Simulation summary

Formula  Space group  Case  Theory  Result
ScSb (scandium antimonide)  No. 194  -  N12  density of states within about 0.2 eV of the Fermi level 0.272 states/eV per atom; mean Fermi velocity 5.217 10⁵ m/s
ZnBa3O  No. 221  -  r2SCAN-L  density of states within about 0.2 eV of the Fermi level 1.020 states/eV per atom
Ir2Si  No. 225  -  DFT (LDA)  density of states within about 0.2 eV of the Fermi level 0.811 states/eV per atom; mean Fermi velocity 6.674 10⁵ m/s; shear modulus (Hill average) 76.42 GPa; Young's modulus (Hill average) 210.6 GPa; elastic constant C11 487.8 GPa; elastic constant C12 187.4 GPa
PtSnS2Te2  No. 10  ε_[100] = -3.6%, uniaxial  HSE06+D3(BJ)  density of states within about 0.2 eV of the Fermi level 0.086 states/eV per atom
InZr2N  No. 194  -  DFT (LDA)  density of states within about 0.2 eV of the Fermi level 0.414 states/eV per atom
ZrRu4Al3  P4/mmm  -  r2SCAN+rVV10  density of states within about 0.2 eV of the Fermi level 0.689 states/eV per atom
ZrLaB4  No. 191  -  mBEEF  density of states within about 0.2 eV of the Fermi level 0.297 states/eV per atom
Ga2Ni3Mn  No. 164  -  DFT-PBEsol  density of states within about 0.2 eV of the Fermi level 0.591 states/eV per atom; spin polarisation near the Fermi level -26.20 %; shear modulus (Hill average) 51.21 GPa; Young's modulus (Hill average) 140.1 GPa; elastic constant C11 297.1 GPa; elastic constant C12 139.8 GPa
TaHf3N  No. 221  -  DFT-HSE06  density of states within about 0.2 eV of the Fermi level 0.380 states/eV per atom; shear modulus (Hill average) 104.8 GPa; Young's modulus (Hill average) 262.0 GPa; elastic constant C11 274.8 GPa; elastic constant C12 124.4 GPa; elastic constant C44 130.9 GPa
BaMgSi3  I-4m2  -  OFR2  density of states within about 0.2 eV of the Fermi level 0.309 states/eV per atom
FeV5  No. 123  -  DFT (LDA)  density of states within about 0.2 eV of the Fermi level 0.927 states/eV per atom
AlCuAuHf  No. 216  at the lattice parameters of HfIrCuAl  r2SCAN+SOC  density of states within about 0.2 eV of the Fermi level 0.291 states/eV per atom; mean Fermi velocity 7.509 10⁵ m/s
CuTi2As4  No. 115  -  DFT-HSE06  density of states within about 0.2 eV of the Fermi level 0.224 states/eV per atom
AlCuSr2  No. 160  -  DFT-r2SCAN  density of states within about 0.2 eV of the Fermi level 0.884 states/eV per atom; Drude plasma energy (mean over directions) 3.372 eV; Drude plasma energy (in the basal plane) 3.692 eV; Drude plasma energy (along c) 2.619 eV; resistivity times mean free path, ρλ (mean over directions) 20.45 10⁻¹⁶ Ω m²; resistivity times mean free path, ρλ (in the basal plane) 18.53 10⁻¹⁶ Ω m²
Sn2In7  No. 162  (11-20) in-plane biaxial strain of +1.6%  DFT-r2SCAN  density of states within about 0.2 eV of the Fermi level 0.435 states/eV per atom; energy relative to the unstrained cell 2.954 meV/atom; mean in-plane stress, positive in tension 1.190 GPa
D022 vanadium trialuminide  No. 139  (110) in-plane biaxial strain of +1%  AM05  density of states within about 0.2 eV of the Fermi level 0.259 states/eV per atom; mean Fermi velocity 1.995 10⁵ m/s; energy relative to the unstrained cell 2.880 meV/atom; mean in-plane stress, positive in tension 3.228 GPa